First-principles data

1. yttrium aluminum nitride Y3AlN (Pm-3m), keeping the Sc3AlN lattice: r2SCAN meta-GGA mean nearest-neighbour distance 2.389 Å, avg. NN distance at the Y site (2 neighbors) 2.206 Å
2. Sr-Au compound SrAu3 (R-3m), keeping the SrZn3 lattice: r2SCAN meta-GGA mean nearest-neighbour distance 2.779 Å, avg. NN distance at the Au site (6 neighbors) 2.815 Å
3. chalcopyrite GaCuTe2, uniaxial [100] strain of +3%, laterally clamped: HSE06 hybrid DFT mean nearest-neighbour distance 2.636 Å, distance from tellurium to the closest atom in its first coordination shell 2.626 Å, first-shell Te bond distance (max.) 2.665 Å
4. cadmium yttrium lead oxide CdY2PbO6 (R3), keeping the CdBi2PbO6 lattice: r2SCAN meta-GGA mean nearest-neighbour distance 2.259 Å, avg. NN distance at the Y site (6 neighbors) 2.337 Å
5. Al2BaSe2Te2 (Cccm), uniaxial [100] strain of +2%, laterally clamped: r2SCAN meta-GGA mean nearest-neighbour distance 2.635 Å, distance from barium to the closest atom in its first coordination shell 3.544 Å, first-shell Ba bond distance (max.) 3.591 Å
6. beta-WO3 (Pbcn), at p = 9 GPa: HSE06 hybrid DFT (remark: doubtful: two programs disagree under PBEsol) mean nearest-neighbour distance 1.775 Å, distance from tungsten to the closest atom in its first coordination shell 1.749 Å, first-shell W bond distance (max.) 2.089 Å
7. niobium rhodium tin antimonide Nb4Rh4Sn3Sb (P-43m), keeping the Nb4Rh4Bi3Sb lattice: r2SCAN meta-GGA mean nearest-neighbour distance 2.712 Å, avg. NN distance at the Sn site (4 neighbors) 2.731 Å
8. AlIn3P3As (Amm2), +2.4% biaxial strain parallel to (010), zero out-of-plane strain: r2SCAN meta-GGA mean nearest-neighbour distance 2.506 Å, distance from aluminum to the closest atom in its first coordination shell 2.419 Å, first-shell Al bond distance (max.) 2.546 Å
9. HfNi4 (I4/m), on the lattice of TaNi4: r2SCAN meta-GGA mean nearest-neighbour distance 2.431 Å, avg. NN distance at the Hf site (12 neighbors) 2.581 Å
10. Al4NP2As (Pmm2), uniaxial [001] strain of +1%, laterally clamped: r2SCAN meta-GGA mean nearest-neighbour distance 2.240 Å, distance from arsenic to the closest atom in its first coordination shell 2.396 Å, first-shell As bond distance (max.) 2.401 Å
11. Ca-Zn-Ag-In compound CaZnAgIn (F-43m), keeping the CaAuAgIn lattice: r2SCAN meta-GGA mean nearest-neighbour distance 3.023 Å, avg. NN distance at the Zn site (8 neighbors) 3.023 Å
12. Ti2GaP (Cmcm), on the lattice of Zr2GaP: r2SCAN meta-GGA mean nearest-neighbour distance 2.531 Å, average distance from the Ti site to the atoms in its nearest-neighbour shell 2.759 Å